Mg2ScPd3 [P4/mmm, No. 123], Pd(Mg)^0 defect, 24-atom supercell, elemental reference states; r2SCAN+SOC; E_f: 0.53 eV
HfAuZn4 [P6/mmm], neutral Zn-on-Hf antisite, 36-atom cell, from the pure elements; HSE06 (remark: doubtful: it includes the strain energy of another functional's geometry); E_f: 1.35 eV
CsCaMnCl6 [C2, No. 5], Cu(i)^0 defect, 27-atom supercell, elemental reference states; r2SCAN+rVV10 (remark: doubtful: it includes the strain energy of another functional's geometry); E_f: -0.80 eV
Cd6HgTe7 [R3m, No. 160], Vac(Te)^0 defect (site 3 of 7), 42-atom supercell, elemental reference states; r2SCAN; E_f: 2.94 eV
Cd4Hg3Se2Te5 [P1, No. 1], Vac(Cd)^0 defect (site 4 of 4), 28-atom supercell, elemental reference states; rev-vdW-DF2; E_f: 2.22 eV
Cd5ZnS5Se [Cm, No. 8], Vac(Cd)^0 defect (site 2 of 5), 36-atom supercell, elemental reference states; PBEsol; E_f: 3.85 eV
Ti5Nb3C4 [Cm, No. 8], Vac(Nb)^0 defect (site 2 of 2), 24-atom supercell, elemental reference states; r2SCAN; E_f: 3.95 eV
HfPtGe [Pnma, No. 62], Vac(Ge)^0 defect, 24-atom supercell, elemental reference states; vdW-DF3-opt1 (remark: doubtful: it includes the strain energy of another functional's geometry); E_f: 2.16 eV